Computed values

* C15 PrOs2: r2SCAN (remark: 4f levels left out) computed bandgap energy 0.00 eV
* Cs2RbVTe3Se (space group Pmn21), temperature: 300: r2SCAN+rVV10 largest eigenvalue of κ_lat (r2SCAN, phonon BTE, T = 300 K) 0.21 W/m·K, κL (avg., isotopically pure, 300 K, r2SCAN-BTE) 0.20 W/m·K, fractional four-phonon contribution to the inverse lifetime of heat-carrying phonons at room temperature from Boltzmann transport theory at the r2SCAN level 20.0 %, cutoff MFP giving half of the total lattice thermal conductivity at room temperature by the BTE with the r2SCAN meta-GGA 8.0 nm, aa component of the lattice thermal conductivity tensor at room temperature (BTE with r2SCAN force constants) 0.20 W/m·K, lattice contribution to the thermal conductivity along b at room temperature (Boltzmann transport, r2SCAN meta-GGA) 0.20 W/m·K
* CaTa2O6 (space group Pbcn, No. 60): r2SCAN E_form -3.27 eV per atom
* TlAlO3 (space group P6_3/mmc, No. 194): r2SCAN bulk modulus B 187 GPa
* ordered Ge0.5Si0.5B19As19 (space group P3, No. 143): HSE06 magnetization M 0.00 μ_B/atom
* Ag2MgSnSe4 (space group I-4, No. 82): r2SCAN volume 27.4 A^3/atom
* Ga7N6 (space group R3m, No. 160): r2SCAN minimum principal-axis plasma energy ħω_p,min 0.06 eV, ratio of the second-largest to the largest principal plasma energy 1, fraction of incident solar radiation absorbed by a flat surface 71 %, light transmittance τv of a layer of thickness 200 nm under daylight illumination 34 %, −Re(ε)/Im(ε) at a wavelength of 555 nm 0.00, R(555 nm) 13 %
* NaPbLaTe3 (space group Imm2), temperature: 600, bands: hse06, carriers: holes, doping: 19: r2SCAN's bands fitted to HSE06's (with spin-orbit coupling) electronic band gap used (HSE06 hybrid functional, spin-orbit effects included) 1.62 eV